| crystal | space group | case | lab value | functional | remark | result |
|---|---|---|---|---|---|---|
| AlAg | C2/m | - | - | PBEsol | - | density of states within about 0.2 eV of the Fermi level 0.225 states/eV per atom |
| NbMoCo4 | F-43m | +2% [111] uniaxial strain | - | PW91 | - | density of states within about 0.2 eV of the Fermi level 1.782 states/eV per atom |
| MoReSe4 | P-6m2 | - | - | PBE | - | density of states within about 0.2 eV of the Fermi level 0.554 states/eV per atom |
| AuSn8Sb | C222 | - | - | PBEsol | - | density of states within about 0.2 eV of the Fermi level 0.480 states/eV per atom |
| Bh CoPt | P-6m2 | at 4 GPa | CoPt (CuAuI type, P4/mmm) at ambient pressure: ordered moment 1.6 μB (for Co, ordered) | LDA | - | density of states within about 0.2 eV of the Fermi level 1.003 states/eV per atom; mean Fermi velocity 3.628 10⁵ m/s; spin polarisation near the Fermi level -62.48 %; largest spin moment on one atom 1.845 μB |
| InBSF4 | F-43m | - | - | PBE | doubtful | density of states within about 0.2 eV of the Fermi level 0.071 states/eV per atom |
| Zr5VC4 | P-3m1 | in the Ti5VC4 lattice | - | PBE | - | density of states within about 0.2 eV of the Fermi level 0.281 states/eV per atom |
| B1 CdO | - | at p = 8 GPa | - | PBE+SOC | - | density of states within about 0.2 eV of the Fermi level 0.034 states/eV per atom |